Relaxed structures from a DFT study of these cases:
- tricarbonyl(trimethylenemethane)ruthenium adsorbed on a full inhibitor layer of 1-octanethiol (bound by OctSH → C8H17S* + ½ H2; 5.6 per nm²) on bare TiN(100)
- the reaction Ru(tmm)(CO)3 → Ru(tmm)(CO)2* + CO* (Ru(tmm)(CO)3 = tricarbonyl(trimethylenemethane)ruthenium) at a full inhibitor layer of 1-octanethiol (bound by OctSH → C8H17S* + ½ H2; 5.6 per nm²) on bare TiN(100)
- the reaction [C8H17S]* + Ru(tmm)(CO)3 → [C8H17S]Ru(tmm)(CO)2* + CO (Ru(tmm)(CO)3 = tricarbonyl(trimethylenemethane)ruthenium) at a full inhibitor layer of 1-octanethiol (bound by OctSH → C8H17S* + ½ H2; 5.6 per nm²) on bare TiN(100)
- tricarbonyl(trimethylenemethane)ruthenium adsorbed on a full inhibitor layer of 1-octanethiol (bound by OctSH → C8H17S* + ½ H2; 5.6 per nm²), less one molecule per cell, on bare TiN(100)
- the reaction Ru(tmm)(CO)3 → Ru(tmm)(CO)2* + CO* (Ru(tmm)(CO)3 = tricarbonyl(trimethylenemethane)ruthenium) at a full inhibitor layer of 1-octanethiol (bound by OctSH → C8H17S* + ½ H2; 5.6 per nm²), less one molecule per cell, on bare TiN(100)
- the reaction [C8H17S]* + Ru(tmm)(CO)3 → [C8H17S]Ru(tmm)(CO)2* + CO (Ru(tmm)(CO)3 = tricarbonyl(trimethylenemethane)ruthenium) at a full inhibitor layer of 1-octanethiol (bound by OctSH → C8H17S* + ½ H2; 5.6 per nm²), less one molecule per cell, on bare TiN(100)

They can include metastable forms and reference structures, such as a clean host or a free molecule. Learned potentials proposed many of the starting structures, and made any amorphous part.

A slab (C79H159N80O3RuS9Ti80), relaxed in r2SCAN+rVV10 with the first 80 atoms held:
411
Lattice="13.3585 0 0 0 13.3585 0 0 0 35" pbc="T T F"
N 0 0 6
N 6.679 0 6
Ti 4.676 0.668 6
Ti 11.355 0.668 6
N 2.672 1.336 6
N 9.351 1.336 6
Ti 0.668 2.004 6
Ti 7.347 2.004 6
N 5.343 2.672 6
N 12.023 2.672 6
Ti 3.34 3.34 6
Ti 10.019 3.34 6
N 1.336 4.008 6
N 8.015 4.008 6
Ti 6.011 4.676 6
Ti 12.691 4.676 6
N 4.008 5.343 6
N 10.687 5.343 6
Ti 2.004 6.011 6
Ti 8.683 6.011 6
N 0 6.679 6
N 6.679 6.679 6
Ti 4.676 7.347 6
Ti 11.355 7.347 6
N 2.672 8.015 6
N 9.351 8.015 6
Ti 0.668 8.683 6
Ti 7.347 8.683 6
N 5.343 9.351 6
N 12.023 9.351 6
Ti 3.34 10.019 6
Ti 10.019 10.019 6
N 1.336 10.687 6
N 8.015 10.687 6
Ti 6.011 11.355 6
Ti 12.691 11.355 6
N 4.008 12.023 6
N 10.687 12.023 6
Ti 2.004 12.691 6
Ti 8.683 12.691 6
Ti 0 0 8.112
Ti 6.679 0 8.112
N 4.676 0.668 8.112
N 11.355 0.668 8.112
Ti 2.672 1.336 8.112
Ti 9.351 1.336 8.112
N 0.668 2.004 8.112
N 7.347 2.004 8.112
Ti 5.343 2.672 8.112
Ti 12.023 2.672 8.112
N 3.34 3.34 8.112
N 10.019 3.34 8.112
Ti 1.336 4.008 8.112
Ti 8.015 4.008 8.112
N 6.011 4.676 8.112
N 12.691 4.676 8.112
Ti 4.008 5.343 8.112
Ti 10.687 5.343 8.112
N 2.004 6.011 8.112
N 8.683 6.011 8.112
Ti 0 6.679 8.112
Ti 6.679 6.679 8.112
N 4.676 7.347 8.112
N 11.355 7.347 8.112
Ti 2.672 8.015 8.112
Ti 9.351 8.015 8.112
N 0.668 8.683 8.112
N 7.347 8.683 8.112
Ti 5.343 9.351 8.112
Ti 12.023 9.351 8.112
N 3.34 10.019 8.112
N 10.019 10.019 8.112
Ti 1.336 10.687 8.112
Ti 8.015 10.687 8.112
N 6.011 11.355 8.112
N 12.691 11.355 8.112
Ti 4.008 12.023 8.112
Ti 10.687 12.023 8.112
N 2.004 12.691 8.112
N 8.683 12.691 8.112
N 6.676 0.002 10.222
Ti 11.356 0.675 10.227
Ti 0.655 1.991 10.235
N 5.346 2.672 10.243
Ti 9.998 3.332 10.239
Ti 3.332 3.353 10.204
Ti 6.006 4.694 10.222
Ti 12.702 4.676 10.222
Ti 1.989 6.007 10.233
Ti 8.691 6.013 10.226
Ti 11.339 7.337 10.237
Ti 4.685 7.356 10.225
Ti 0.68 8.688 10.222
Ti 7.331 8.671 10.235
Ti 3.332 10.02 10.24
Ti 10.032 10.025 10.218
Ti 12.68 11.35 10.235
Ti 6.026 11.362 10.233
Ti 2.021 12.699 10.223
Ti 8.663 12.688 10.239
Ti 4.678 0.647 10.256
N 2.671 1.343 10.265
N 9.349 1.327 10.276
Ti 7.36 1.99 10.265
N 12.014 2.678 10.271
N 1.334 3.997 10.265
N 8.005 4.009 10.276
N 10.688 5.33 10.269
N 4 5.357 10.26
N 6.684 6.677 10.267
N 13.351 6.687 10.267
N 2.676 8.008 10.267
N 9.344 8.023 10.272
N 12.027 9.34 10.264
N 5.338 9.359 10.269
N 1.332 10.696 10.268
N 8.019 10.675 10.265
N 4.015 12.013 10.273
N 10.682 12.032 10.269
N 0.003 13.349 10.268
Ti 5.341 2.687 12.229
N 3.391 3.382 12.225
N 12.751 4.7 12.246
N 10.082 10.044 12.24
Ti 6.668 0.017 12.331
N 11.412 0.691 12.263
N 0.607 1.969 12.303
N 9.949 3.304 12.296
N 5.948 4.663 12.29
N 1.934 5.973 12.284
N 8.738 6.036 12.257
N 11.286 7.307 12.289
N 4.733 7.376 12.261
N 0.727 8.711 12.256
N 7.289 8.652 12.303
N 3.274 9.986 12.296
N 12.625 11.317 12.287
N 6.064 11.356 12.26
N 8.64 12.643 12.284
N 2.072 12.723 12.258
N 4.645 0.681 12.375
Ti 9.352 1.324 12.39
Ti 2.678 1.351 12.374
N 7.346 2.031 12.421
Ti 12.017 2.689 12.375
Ti 1.359 3.972 12.369
Ti 7.992 4.02 12.376
Ti 10.699 5.318 12.372
Ti 3.992 5.38 12.367
Ti 6.693 6.656 12.388
Ti 13.348 6.696 12.366
Ti 2.686 7.995 12.372
Ti 9.34 8.042 12.366
Ti 12.039 9.328 12.368
Ti 5.338 9.384 12.389
Ti 1.326 10.711 12.37
Ti 8.034 10.663 12.374
Ti 4.019 11.994 12.386
Ti 10.669 12.053 12.368
Ti 0.013 13.338 12.374
S 10.243 0.226 14.533
C 6.234 0.344 14.467
S 2.353 2.762 14.502
S 11.639 4.146 14.501
S 3.547 6.764 14.505
S 12.906 8.13 14.497
S 8.955 9.619 14.507
S 4.853 10.797 14.547
S 0.88 12.156 14.501
S 7.629 5.586 14.559
H 1.583 5.481 15.11
H 10.9 6.927 15.124
H 12.215 10.971 15.099
H 2.834 9.606 15.157
H 0.424 1.524 15.259
H 9.685 2.949 15.272
H 8.281 12.391 15.285
H 7.058 8.39 15.359
O 5.859 0.757 15.456
H 5.782 4.382 15.599
C 2.277 6.136 15.648
C 12.952 11.573 15.644
C 1.178 2.152 15.746
C 10.42 3.612 15.74
C 11.627 7.553 15.654
C 3.581 10.19 15.706
C 8.977 13.098 15.748
C 7.724 9.161 15.761
C 6.452 5.194 15.903
H 8.424 0.644 16.015
H 5.829 6.083 16.037
H 1.706 7.007 15.978
H 11.096 8.447 15.989
H 7.114 10.047 15.954
H 12.433 12.463 16.008
H 0.661 3.033 16.136
H 9.89 4.514 16.059
H 3.082 11.077 16.104
H 4.667 8.474 16.397
H 0.599 9.839 16.419
H 2.274 0.45 16.464
H 3.346 4.472 16.496
H 12.611 5.837 16.493
H 11.505 1.967 16.595
H 10.074 11.54 16.731
C 2.91 5.418 16.833
C 12.243 6.811 16.831
H 8.908 7.73 16.834
C 4.22 9.379 16.822
C 0.196 10.785 16.796
C 1.882 1.392 16.862
C 11.107 2.936 16.917
C 8.417 8.689 17.027
C 9.604 12.493 16.993
H 7.69 3.889 17.096
H 2.747 1.969 17.21
H 11.971 3.54 17.22
C 7.189 4.857 17.197
H 3.737 6.026 17.212
H 13.119 7.368 17.179
H 5.037 9.965 17.247
H 1.042 11.344 17.21
H 9.213 9.399 17.288
H 10.408 13.153 17.342
H 7.979 5.601 17.357
H 11.656 10.032 17.5
H 1.073 4.584 17.623
H 2.465 8.346 17.575
H 0.032 0.632 17.672
H 10.391 6.079 17.673
H 7.836 11.567 17.833
H 9.32 2.147 17.851
C 12.547 10.528 17.907
C 0.946 1.123 18.036
C 1.926 5.181 17.972
C 11.274 6.646 17.996
H 6.691 7.82 17.974
C 3.266 8.993 17.954
C 10.189 2.762 18.121
C 8.598 12.301 18.125
C 7.463 8.563 18.204
H 5.513 4.053 18.289
H 1.506 6.147 18.28
H 10.904 7.635 18.294
H 6.93 9.512 18.343
H 2.782 9.89 18.349
H 12.201 11.493 18.302
H 8.068 13.244 18.288
H 9.787 3.741 18.409
C 6.27 4.834 18.415
H 0.621 2.081 18.464
H 5.724 5.783 18.47
H 4.497 7.386 18.614
H 13.315 8.678 18.709
H 1.765 12.618 18.73
O 4.368 11.705 18.821
O 6.481 1.795 18.853
H 2.866 3.49 18.939
H 12.212 4.949 18.936
C 13.117 9.7 19.048
C 1.569 0.262 19.127
H 11.254 1.139 19.051
C 4.036 8.274 19.058
C 2.562 4.516 19.187
C 11.904 5.966 19.204
H 9.835 10.937 19.222
C 10.902 2.144 19.315
H 0.737 10.105 19.329
H 2.554 0.667 19.393
H 3.486 5.049 19.438
H 8.689 7.234 19.358
H 4.87 8.913 19.366
C 9.288 11.869 19.41
H 11.809 2.722 19.536
H 12.829 6.494 19.468
C 8.17 8.189 19.495
H 7.646 3.728 19.648
C 5.036 12.162 19.638
C 6.397 1.036 19.716
C 7.016 4.619 19.728
H 8.959 8.924 19.703
H 10.052 12.612 19.67
H 7.7 5.458 19.899
H 2.206 7.651 20.04
H 11.261 9.188 20.012
H 13.008 0.031 20.077
H 0.733 3.949 20.185
H 10.066 5.391 20.17
C 3.25 7.863 20.305
C 12.214 9.67 20.27
C 0.698 0.155 20.378
H 9.134 1.485 20.357
C 1.652 4.506 20.408
C 10.993 5.923 20.423
H 7.637 10.89 20.41
H 6.455 7.359 20.495
C 10.038 2.074 20.566
H 1.335 5.535 20.619
H 11.962 10.701 20.555
C 8.401 11.638 20.631
H 5.376 3.662 20.73
H 3.657 6.92 20.688
H 10.692 6.945 20.681
C 7.244 8.093 20.698
H 0.847 11.421 20.738
H 9.685 3.081 20.819
H 6.722 9.048 20.844
H 0.738 1.105 20.928
C 6.089 4.472 20.928
H 7.911 12.624 20.892
H 5.48 5.381 21.036
Ru 5.955 13.085 20.988
H 2.785 9.811 21.093
H 13.107 7.939 21.183
C 1.077 12.341 21.277
H 11.92 4.239 21.391
C 3.281 8.893 21.431
H 2.161 12.316 21.432
H 3.316 0.404 21.491
H 11.126 0.477 21.512
H 2.548 2.872 21.475
C 12.844 8.967 21.46
C 2.311 3.928 21.65
C 11.634 5.268 21.64
H 4.324 9.17 21.634
H 9.74 10.283 21.585
H 4.402 1.854 21.715
H 0.429 9.468 21.697
C 4.283 0.78 21.787
C 10.757 1.479 21.768
H 3.272 4.431 21.816
H 8.493 6.761 21.822
C 9.221 11.21 21.845
H 12.57 5.786 21.878
H 11.654 2.071 21.993
C 7.971 7.711 21.977
H 10.008 11.954 22.025
H 7.398 3.267 22.13
C 6.821 4.195 22.236
H 8.756 8.446 22.191
H 7.563 4.98 22.413
H 11.016 8.449 22.45
H 1.656 7.954 22.468
H 4.009 11.573 22.48
H 12.655 12.355 22.485
H 9.797 4.746 22.621
C 0.382 12.314 22.635
C 2.624 8.393 22.719
C 11.956 8.957 22.694
C 4.953 12.032 22.744
C 5.034 0.093 22.811
H 8.997 0.778 22.755
H 0.523 3.497 22.758
C 1.46 4.046 22.906
C 10.734 5.261 22.868
H 3.696 6.507 22.864
H 6.268 6.851 22.93
H 11.688 9.99 22.94
H 7.616 10.286 22.92
C 6.308 0.682 23.021
C 9.872 1.389 23.002
H 6.391 1.753 22.961
H 1.172 5.095 23.047
H 10.455 6.291 23.115
C 8.412 11.011 23.114
H 0.583 11.35 23.117
H 0.579 1.061 23.16
H 9.483 2.385 23.244
H 5.106 3.371 23.25
C 7.039 7.588 23.17
H 6.503 8.534 23.314
C 5.895 4.104 23.446
H 2.41 9.245 23.374
H 5.616 11.435 23.357
H 7.91 11.949 23.352
C 3.431 7.36 23.493
C 0.82 0.077 23.568
H 5.374 5.06 23.57
H 1.901 0.04 23.731
H 7.026 0.187 23.66
H 12.911 7.279 23.686
H 11.663 3.573 23.863
H 4.356 7.785 23.884
C 12.587 8.298 23.912
H 2.521 2.518 24.026
H 11.008 13.185 23.983
C 11.369 4.602 24.084
H 9.723 9.61 24.129
C 10.587 0.808 24.213
C 2.166 3.544 24.158
H 8.324 6.278 24.319
H 2.857 6.973 24.338
H 0.106 8.854 24.252
C 9.238 10.569 24.313
H 3.034 4.165 24.39
H 12.268 5.136 24.401
H 0.334 0.001 24.542
H 11.415 1.447 24.528
C 7.748 7.195 24.458
H 10.023 11.293 24.539
H 7.117 2.784 24.672
C 6.61 3.749 24.745
H 11.884 8.244 24.747
H 8.445 7.971 24.778
H 10.68 4.575 24.932
H 1.503 3.557 25.026
H 7.364 4.495 24.998
H 9.913 0.692 25.065
H 8.616 10.464 25.204
H 7.041 7.025 25.273
H 5.908 3.689 25.579

A slab (C72H153N80S9Ti80), relaxed in r2SCAN+rVV10 with the first 80 atoms held:
394
Lattice="13.3585 0 0 0 13.3585 0 0 0 32.5" pbc="T T F"
N 0 0 6
N 6.679 0 6
Ti 4.676 0.668 6
Ti 11.355 0.668 6
N 2.672 1.336 6
N 9.351 1.336 6
Ti 0.668 2.004 6
Ti 7.347 2.004 6
N 5.343 2.672 6
N 12.023 2.672 6
Ti 3.34 3.34 6
Ti 10.019 3.34 6
N 1.336 4.008 6
N 8.015 4.008 6
Ti 6.011 4.676 6
Ti 12.691 4.676 6
N 4.008 5.343 6
N 10.687 5.343 6
Ti 2.004 6.011 6
Ti 8.683 6.011 6
N 0 6.679 6
N 6.679 6.679 6
Ti 4.676 7.347 6
Ti 11.355 7.347 6
N 2.672 8.015 6
N 9.351 8.015 6
Ti 0.668 8.683 6
Ti 7.347 8.683 6
N 5.343 9.351 6
N 12.023 9.351 6
Ti 3.34 10.019 6
Ti 10.019 10.019 6
N 1.336 10.687 6
N 8.015 10.687 6
Ti 6.011 11.355 6
Ti 12.691 11.355 6
N 4.008 12.023 6
N 10.687 12.023 6
Ti 2.004 12.691 6
Ti 8.683 12.691 6
Ti 0 0 8.112
Ti 6.679 0 8.112
N 4.676 0.668 8.112
N 11.355 0.668 8.112
Ti 2.672 1.336 8.112
Ti 9.351 1.336 8.112
N 0.668 2.004 8.112
N 7.347 2.004 8.112
Ti 5.343 2.672 8.112
Ti 12.023 2.672 8.112
N 3.34 3.34 8.112
N 10.019 3.34 8.112
Ti 1.336 4.008 8.112
Ti 8.015 4.008 8.112
N 6.011 4.676 8.112
N 12.691 4.676 8.112
Ti 4.008 5.343 8.112
Ti 10.687 5.343 8.112
N 2.004 6.011 8.112
N 8.683 6.011 8.112
Ti 0 6.679 8.112
Ti 6.679 6.679 8.112
N 4.676 7.347 8.112
N 11.355 7.347 8.112
Ti 2.672 8.015 8.112
Ti 9.351 8.015 8.112
N 0.668 8.683 8.112
N 7.347 8.683 8.112
Ti 5.343 9.351 8.112
Ti 12.023 9.351 8.112
N 3.34 10.019 8.112
N 10.019 10.019 8.112
Ti 1.336 10.687 8.112
Ti 8.015 10.687 8.112
N 6.011 11.355 8.112
N 12.691 11.355 8.112
Ti 4.008 12.023 8.112
Ti 10.687 12.023 8.112
N 2.004 12.691 8.112
N 8.683 12.691 8.112
N 6.676 0.001 10.239
Ti 4.653 0.653 10.227
Ti 11.357 0.681 10.237
Ti 0.662 1.991 10.238
Ti 7.374 2.013 10.235
N 5.348 2.668 10.236
Ti 10.004 3.334 10.23
Ti 3.333 3.356 10.202
Ti 6.002 4.691 10.218
Ti 12.703 4.68 10.221
Ti 1.989 6.012 10.232
Ti 8.695 6.008 10.232
Ti 11.343 7.342 10.235
Ti 4.682 7.361 10.224
Ti 0.679 8.692 10.226
Ti 7.336 8.67 10.235
Ti 3.326 10.025 10.243
Ti 10.03 10.019 10.226
Ti 6.017 11.339 10.216
Ti 12.678 11.351 10.239
Ti 2.019 12.697 10.23
Ti 8.686 12.676 10.216
N 2.669 1.344 10.269
N 9.353 1.328 10.263
N 12.019 2.678 10.273
N 1.335 4 10.262
N 8.008 4.013 10.268
N 10.691 5.333 10.268
N 4 5.36 10.259
N 6.684 6.673 10.267
N 13.352 6.69 10.268
N 2.675 8.012 10.27
N 9.345 8.02 10.27
N 12.026 9.343 10.269
N 5.335 9.357 10.272
N 1.329 10.699 10.274
N 8.019 10.67 10.261
N 4.013 12.015 10.272
N 10.685 12.031 10.271
N 0.002 13.351 10.271
Ti 5.35 2.671 12.22
N 3.4 3.384 12.211
N 12.758 4.707 12.238
N 8.623 12.642 12.247
Ti 6.681 13.357 12.228
N 11.408 0.69 12.306
N 0.61 1.972 12.304
N 9.95 3.305 12.292
N 5.94 4.652 12.264
N 1.942 5.98 12.294
N 8.742 6.04 12.272
N 11.292 7.312 12.295
N 4.731 7.376 12.259
N 7.282 8.647 12.291
N 0.724 8.714 12.262
N 3.276 9.99 12.304
N 10.073 10.044 12.267
N 12.62 11.32 12.284
N 6.068 11.369 12.26
N 2.075 12.726 12.276
N 4.681 0.672 12.395
Ti 9.347 1.334 12.381
Ti 2.683 1.356 12.371
N 7.341 2.002 12.426
Ti 12.02 2.689 12.373
Ti 1.359 3.983 12.364
Ti 8.004 4.016 12.377
Ti 10.703 5.325 12.371
Ti 3.991 5.384 12.365
Ti 6.691 6.646 12.369
Ti 13.352 6.705 12.374
Ti 2.686 7.995 12.382
Ti 9.341 8.04 12.375
Ti 12.036 9.328 12.38
Ti 5.328 9.388 12.376
Ti 8.031 10.644 12.371
Ti 1.325 10.717 12.374
Ti 4.027 12.014 12.398
Ti 10.66 12.057 12.352
Ti 0.013 13.346 12.383
S 2.353 2.82 14.461
S 11.656 4.183 14.487
S 7.558 5.375 14.509
S 3.569 6.804 14.53
S 12.916 8.158 14.532
S 8.878 9.493 14.533
S 0.803 12.185 14.529
S 9.952 0.258 14.56
S 4.833 10.904 14.566
H 7.745 12.644 14.727
H 5.672 3.925 14.994
H 12.066 11.078 14.987
H 1.611 5.52 15.139
H 6.891 8.244 15.114
H 0.492 1.486 15.212
H 9.733 2.937 15.217
H 10.953 6.913 15.2
H 2.801 9.733 15.169
C 8.384 13.232 15.404
H 7.877 0.827 15.591
C 6.304 4.606 15.58
C 12.753 11.701 15.573
C 1.199 2.169 15.694
C 10.453 3.598 15.71
C 2.305 6.172 15.681
C 11.655 7.578 15.716
C 7.587 8.886 15.667
C 3.514 10.365 15.712
H 12.215 12.623 15.811
H 5.65 5.403 15.94
H 1.733 7.036 16.026
H 11.093 8.46 16.031
H 7.021 9.759 16.004
H 2.977 11.264 16.024
H 0.627 3.013 16.084
H 9.904 4.47 16.073
H 2.48 0.586 16.352
H 11.694 2.007 16.429
H 7.601 3.071 16.359
H 3.473 4.553 16.473
H 8.752 7.275 16.486
H 8.926 11.456 16.472
H 12.778 5.96 16.577
H 4.583 8.71 16.552
H 0.182 9.989 16.62
C 6.976 3.888 16.74
C 8.576 12.468 16.704
C 1.988 1.466 16.784
C 11.168 2.876 16.838
C 2.948 5.438 16.849
C 8.186 8.139 16.849
C 12.285 6.878 16.914
C 4.092 9.624 16.906
C 13.139 10.98 16.857
H 6.473 12.029 16.92
H 2.787 2.131 17.132
H 7.664 4.59 17.227
H 11.105 10.369 17.224
H 5.369 2.571 17.344
H 11.933 3.538 17.263
H 3.708 6.089 17.3
H 6.433 6.986 17.338
H 13.07 7.521 17.333
H 9.371 12.94 17.293
H 8.903 8.794 17.361
H 4.874 10.239 17.367
H 0.576 11.531 17.373
H 9.47 1.749 17.51
H 1.216 4.327 17.516
H 2.276 8.626 17.526
C 7.298 12.413 17.534
H 0.32 0.398 17.63
H 10.495 5.888 17.598
H 7.011 0.074 17.824
C 5.998 3.359 17.78
C 7.12 7.682 17.839
C 11.92 10.865 17.768
C 10.222 2.424 17.937
C 1.949 5.031 17.927
C 1.134 1.05 17.97
C 11.267 6.552 18.005
C 3.058 9.254 17.973
H 11.549 11.874 17.995
H 5.316 4.165 18.074
H 6.509 8.543 18.135
H 1.373 5.91 18.233
H 9.667 3.286 18.326
H 10.745 7.47 18.304
H 2.554 10.158 18.339
H 0.653 1.934 18.406
H 7.616 10.51 18.482
H 2.418 12.801 18.579
H 11.521 0.878 18.677
H 7.386 2.016 18.742
H 4.355 7.72 18.678
H 8.314 6.171 18.812
C 7.467 11.555 18.78
H 3.097 3.467 18.872
H 12.446 5.009 18.941
H 12.537 9.114 18.867
C 1.961 0.337 19.027
C 6.713 2.835 19.019
C 10.95 1.727 19.076
C 2.622 4.416 19.149
C 7.693 7.031 19.091
C 3.726 8.498 19.12
C 12.178 10.13 19.075
C 11.887 5.904 19.238
H 2.8 0.981 19.323
H 5.367 11.398 19.264
H 8.392 11.847 19.296
H 7.362 3.631 19.413
H 10.131 9.557 19.419
H 11.694 2.414 19.503
H 3.438 5.076 19.475
H 5.972 5.844 19.616
H 2.08 7.204 19.611
H 8.373 7.742 19.581
H 4.416 9.174 19.643
H 12.989 10.63 19.621
H 12.631 6.589 19.669
H 9.308 0.519 19.754
H 5.137 1.562 19.751
C 6.312 11.644 19.766
H 10.143 4.82 19.873
H 0.867 3.517 20.023
C 10.942 10.061 19.963
H 0.311 12.688 19.97
C 5.774 2.376 20.123
C 6.627 6.59 20.088
C 2.804 7.835 20.139
H 6.206 12.68 20.113
C 10.021 1.241 20.176
H 10.579 11.078 20.161
C 1.678 4.193 20.322
C 10.866 5.526 20.304
H 5.983 7.443 20.33
C 1.18 13.291 20.268
H 5.094 3.196 20.38
H 9.415 2.081 20.536
H 1.39 9.425 20.471
H 1.196 5.144 20.582
H 10.283 6.411 20.589
H 6.562 9.682 20.606
H 3.411 7.153 20.745
H 2.498 11.665 20.686
H 0.774 0.83 20.751
C 6.511 10.721 20.96
H 11.386 13.142 20.986
H 7.126 1.04 21.137
H 11.59 8.342 21.083
C 2.048 8.779 21.062
H 7.859 5.181 21.159
C 2.042 12.494 21.239
C 10.75 0.603 21.349
H 2.824 2.665 21.329
H 12.111 4.051 21.263
C 11.189 9.345 21.282
C 6.506 1.913 21.376
C 7.193 6.023 21.382
H 7.489 10.924 21.414
H 4.448 10.736 21.55
C 2.375 3.641 21.557
C 11.483 4.905 21.55
H 0.511 7.381 21.629
H 9.16 8.709 21.587
H 2.762 9.442 21.565
H 2.876 13.123 21.58
H 7.208 2.696 21.696
H 11.434 1.338 21.794
H 3.214 4.303 21.816
H 11.973 9.874 21.84
H 5.521 4.777 21.889
H 7.821 6.783 21.866
H 9.109 12.72 21.95
H 12.163 5.629 22.02
C 5.43 10.835 22.024
H 9.789 3.706 22.103
C 1.222 8.054 22.124
H 0.455 11.334 22.106
H 4.83 0.844 22.184
C 9.946 9.224 22.153
C 9.801 0.075 22.416
C 6.115 5.568 22.359
H 9.555 10.225 22.366
C 5.572 1.575 22.529
H 5.421 6.397 22.545
H 5.452 11.841 22.46
C 1.301 11.941 22.451
H 0.703 2.739 22.563
C 10.451 4.446 22.572
H 2.596 6.441 22.648
H 0.616 8.787 22.666
H 5.482 8.779 22.694
H 9.179 0.901 22.781
H 5.005 2.472 22.805
C 1.457 3.509 22.765
H 9.809 5.291 22.844
H 0.095 0.33 22.922
H 0.904 4.445 22.899
H 1.964 11.255 22.992
C 2.063 7.267 23.123
C 5.576 9.784 23.116
H 11.164 11.961 23.239
H 10.614 7.487 23.263
C 0.807 13.018 23.407
H 6.844 0.114 23.503
H 7.373 4.236 23.52
C 10.213 8.486 23.456
H 11.698 2.985 23.587
H 2.809 7.914 23.595
H 6.558 9.851 23.593
C 10.516 12.772 23.585
C 6.299 1.03 23.75
C 6.682 5.068 23.681
H 1.642 0.265 23.769
C 11.074 3.851 23.828
H 2.796 2.26 23.93
H 1.442 6.841 23.914
H 4.818 9.891 23.893
C 2.213 3.177 24.043
H 11.146 0.132 24.114
H 7.028 1.752 24.127
H 9.305 8.372 24.052
H 10.947 9.022 24.065
H 7.237 5.86 24.192
H 2.912 3.98 24.295
H 11.712 4.582 24.332
H 9.81 12.354 24.306
H 0.307 12.585 24.275
H 5.895 4.723 24.354
H 10.312 3.525 24.539
H 5.608 0.8 24.563
H 1.537 3.042 24.89
